Calculated properties

According to r2SCAN+U+rVV10, IrFeBr6 [#163] has a largest local moment of 3.98 μ_B, a saturation magnetization of 0.00 T and a magnetic energy difference ΔE = E_other − EFM (lowest-energy other order) of -9 meV per magnetic atom.